First-principles data

One impact of a neutral 25 eV Kr atom on Si-CH$_{3}$-capped amorphous SiO$_{2}$ with 4.1 groups per nm² (incident along the normal, aimed at a point 0.1 Å from the highest Si atom, on a line that passes 1.28 Å from H 1.7 Å above the top and 1.40 Å from C 0.8 Å above the top, slab at 0 K, at the moment of the greatest force on the projectile) was studied in r2SCAN+rVV10 on r2SCAN geometries (remark: not checked against measurements; one trajectory, not a mean; a learned potential made the glass), where its potential energy (relative to the slab at rest and the projectile far away) equals 11.24 eV.
One impact of a neutral 50 eV Ar atom on substrate-free single-layer h-BN (incident along the normal, aimed at a point 0.1 Å from the highest B atom, on a line that passes 0.10 Å from B at the top and 1.38 Å from N at the top, slab at 0 K, at the moment of the greatest force on the projectile) was studied in RPBE on r2SCAN geometries (remark: not checked against measurements; one trajectory, not a mean), where its potential energy (relative to the slab at rest and the projectile far away) equals 22.21 eV.
One impact of a neutral 35 eV Ar atom on uncovered MgO(100) substrate (incident along the normal, aimed at a point 0.1 Å from the middle of the widest gap between the top atoms, on a line that passes 1.40 Å from O at the top and 1.45 Å from Mg at the top, slab at 0 K, at the moment of the greatest force on the projectile) was studied in r2SCAN (remark: not checked against measurements; one trajectory, not a mean), where its potential energy (relative to the slab at rest and the projectile far away) equals 14.91 eV.
Within PBEsol on r2SCAN geometries, one impact of a neutral 25 eV O atom on Ru(0001) without adsorbates (θ$_{i}$ = 0° from the normal, aim point 0.1 Å off the topmost Ru, impact parameter b = 0.10 Å (top Ru) and 1.48 Å (Ru, 2.0 Å deep), T$_{slab}$ = 0 K, at peak projectile force F$_{max}$) (remark: not checked against measurements; the pseudopotentials make the closest collision's repulsion too high; one trajectory, not a mean) is found to have a potential energy (relative to the slab at rest and the projectile far away) of 21.20 eV.